DFT results

Pd (space group R-3m), (0001) surface, 20.4 Å film
functional: rVV10
remark: doubtful: it includes the strain energy of another functional's geometry
E_surf: 1.54 J m-2
lab value: Pd (fcc, Fm-3m): mean surface energy = 2.1 J/m²